Within r2SCAN+D3(BJ), a neutral missing Zn atom (next to 6 Sc and 3 Zn) in hexagonal ScZn$_2$ (space group P$\bar{6}$2m) (Sc-rich environment, 27 atoms per supercell) is found to have a ΔE$_f$ of 0.99 eV.

Within HSE06, a neutral missing Ni atom in tetragonal MgScNi (space group P4/mmm) (24-atom host supercell, chemical potentials taken from the elemental phases) (remark: doubtful: it includes the strain energy of another functional's geometry) is found to have a ΔE$_f$ of 1.24 eV.

Rb2ZrBr6 (space group Fm-3m) was studied in GGA-PBEsol, where its ΔH$_f$ equals -1.78 eV/atom.

Zr substituting for Ta in TaWN (space group P4/nmm) (1 in 8) was studied in HSE06, where its near-Fermi-level density of states (DOS, window half-width ≈ 0.4 eV) equals 0.211 states/eV per atom.